MS0 run on Pt-Ni-Al compound PtNiAl2 (Fm-3m) finished: density of states N(E) averaged over approximately E_F ± 0.2 eV = 0.383 states/eV per atom, Fermi velocity averaged over the Fermi surface = 8.063 10⁵ m/s